First-principles data

r2SCAN+rVV10 gives NaAuPaTe3 (space group P2_1/m) a formation energy of -0.83 eV/atom.

DFT-r2SCAN predicts that CaY3In2 (space group Pmma) has a formation energy of -0.51 eV/atom.

DFT-r2SCAN predicts that CaSc4 (space group I4/mmm) has a formation energy of 0.11 eV/atom.

DFT-r2SCAN predicts that VCoCuGa (space group F-43m) has a formation energy of -0.12 eV/atom.

DFT-r2SCAN predicts that Sr5O(PO4)3 (space group P6_3/m) has a formation energy of -3.06 eV/atom.

DFT-r2SCAN predicts that ScPaTi2O8 (space group I-4) has a formation energy of -3.57 eV/atom.

DFT-r2SCAN predicts that Ba6Sr5 (space group Immm) has a formation energy of 0.04 eV/atom.

DFT-r2SCAN gives Ag3Au3In (space group P63/m) a formation energy of -0.08 eV/atom.

DFT-r2SCAN predicts that Y2MnFeSi2 (space group P-4m2) has a formation energy of -0.59 eV/atom.

DFT-r2SCAN gives Fe4CuAl5 (space group P4/mmm) a formation energy of -0.21 eV/atom.

DFT-r2SCAN predicts that Na2DyTmS4 (space group P2/m) has a formation energy of -2.15 eV/atom.

DFT-r2SCAN gives Ca2YIn2 (space group P4/mbm) a formation energy of -0.44 eV/atom.